First-principles data

Al6N5P in P3m1, trigonal, V_N^{0} (site 1 of 5), pure-element reservoirs, 36-atom supercell by revPBE (remark: doubtful: it includes the strain energy of another functional's geometry) -> formation energy 5.34 eV
Ga4TeSeS2 in R3m, neutral Se vacancy, 32-atom cell, from the pure elements by PET-OMat-S (machine-learned potential) (remark: doubtful: it includes the strain energy of another functional's geometry) -> formation energy 2.54 eV